DFT results

## insertion MoF5(g) + SiH2(g) → Mo(SiH2F)F4(g)
ωB97X-D3(BJ) results
Mo···F distance for the cleaved bond in the product: 3.46 Å
Mayer bond order between the formerly bonded Mo and F atoms in the product: 0.00
Mo-Si distance in the product (new bond): 2.50 Å
Mayer bond order of the product's new molybdenum–silicon bond: 0.97
Si-F distance in the product (new bond): 1.60 Å
Mayer bond order of the product's new silicon–fluorine bond: 1.12

## gas-phase MoO2F2 + Al(CH3)2Cl ligand-exchange product complex before dissociation into MoO2ClF and Al(CH3)2F, singlet
ωB97X-D3(BJ) results
r(Mo–F) of the scissile bond: 2.27 Å
MBO of the Mo–F bond that breaks in the reaction: 0.27
r(Al–Cl) of the scissile bond: 3.95 Å
MBO of the Al–Cl bond that breaks in the reaction: 0.00
d(Mo–Cl) for the bond formed by the reaction: 2.23 Å
Mayer bond index of the Mo-Cl bond that the reaction creates: 1.11

## intermediate in the gas-phase ligand-exchange reaction MoF6 + AlI3 → MoF5I + AlFI2, singlet, with both the old and the new bonds
ωB97X-D3(BJ) results
r(Mo–F) of the scissile bond: 2.18 Å
MBO of the Mo–F bond that breaks in the reaction: 0.35
r(Al–I) of the scissile bond: 2.60 Å
MBO of the Al–I bond that breaks in the reaction: 0.64
d(Mo–I) for the bond formed by the reaction: 2.87 Å
Mayer bond index of the Mo-I bond that the reaction creates: 0.90

## gaseous MoF3Cl, name: chlorotrifluoromolybdenum
ωB97X-D3(BJ) results
center–ligand internuclear distance R(Mo–F): 1.843 Å
molybdenum–chlorine distance: 2.241 Å
chlorine–molybdenum–fluorine angle: 105 deg
angle between two Mo–F bonds: 114 deg

## gaseous MoF2, name: molybdenum difluoride
ωB97X-D3(BJ) results
center–ligand internuclear distance R(Mo–F): 1.879 Å
angle between two Mo–F bonds: 134 deg

## the reactant complex of the gas-phase ligand exchange MoOF4 + SiH(CH3)3 → MoH(O)F3 + SiF(CH3)3, singlet
ωB97X-D3(BJ) results
r(Mo–F) of the scissile bond: 1.85 Å
MBO of the Mo–F bond that breaks in the reaction: 0.86
r(Si–H) of the scissile bond: 1.51 Å
MBO of the Si–H bond that breaks in the reaction: 0.72
d(Mo–H) for the bond formed by the reaction: 2.21 Å
Mayer bond index of the Mo-H bond that the reaction creates: 0.20

## the reactant complex of the gas-phase abstraction MoO2F2 + CH3 → MoO2F + CH3F, doublet
ωB97X-D3(BJ) results
r(Mo–F) of the scissile bond: 1.86 Å
MBO of the Mo–F bond that breaks in the reaction: 0.80
d(C–F) for the bond formed by the reaction: 2.85 Å
Mayer bond index of the C-F bond that the reaction creates: 0.00

## gaseous MoFCl3⁺, doublet, cation of: trichlorofluoromolybdenum
ωB97X-D3(BJ) results
molybdenum–fluorine distance: 1.779 Å
center–ligand internuclear distance R(Mo–Cl): 2.152 Å
smallest Cl–Mo–Cl valence angle: 106 deg
maximum Cl-Mo-Cl angle: 108 deg
Cl-Mo-F bond angle (min.): 107 deg
largest ∠Cl–Mo–F: 121 deg